At the level of a mean-field microkinetic model on optB88-vdW//rev-vdW-DF2 (worse than guessing on published processes), thermal atomic layer deposition of Co on Co(0001) from Co<sub>2</sub>(CO)<sub>8</sub> and HCHO, with Co<sub>2</sub>(CO)<sub>8</sub> dosed first (doses: 10 Pa for 2 s then 100 Pa for 10 s, with 5 s purges) (remark: this model missed its lab check; the model has no sink for the precursor's carbon, so any that stays limits growth; saturation is unsure, as dense layers rebuild the surface; unlimited, CVD-like growth from an endless supply of gas, with solid C favoured) shows a net Co deposition per ALD cycle at 100 °C of 77 atoms/nm².